DFT (PBEsol) run on Mg3STe2 in P3m1, (11-20) surface, 8.7 Å film finished: mean nearest-neighbour distance = 2.570 Å, height difference between the highest and lowest nuclei in the film = 7.348 Å, minimum nearest-neighbour distance = 2.366 Å